Calculations on YLu2Au3 in P4/mmm with r2SCAN meta-GGA yield a volume of 22.1 Å^3/atom.

With EAM (force field), we obtain for Ta$_2$W$_4$Mo in R$\bar{3}$m (+2.4% [0001] uniaxial strain, lateral dimensions fixed) an elastic strain energy of 11.69 meV atom⁻¹ and a uniaxial stress (tension positive) of 9.288 GPa.

With HISS, we obtain for Cs2Rb2Mg4Sb3As in I4mm (on the lattice of Cs2K2Mg4Sb3As) a C$_{13}$ of 13.33 GPa, a C$_{33}$ of 28.14 GPa, a C$_{44}$ of 9.00 GPa, an isotropic Poisson ratio (VRH) of 0.243, a longitudinal sound velocity v$_l$ (polycrystalline) of 3.202 km/s and an isotropic aggregate V$_S$ of 1.866 km/s.

With vdW-DF3-opt1, we obtain for Pt3Cu2Zn3 in Immm a near-Fermi-level density of states (DOS, window half-width ≈ 0.2 eV) of 0.252 states/eV per atom.